With HISS, we obtain for an N dangling bond (backed by two Si and one Ga) with O in place of the N near the interface of Si3N4 on the polar faces of GaN (1.1 Å into the amorphous Si3N4 from interface 1, the Ga face, (0001), of GaN against Si3N4) (remark: one site in one model; shallow levels aren't counted) an equilibrium defect charge state across the full band gap of GaN of 0.00 e.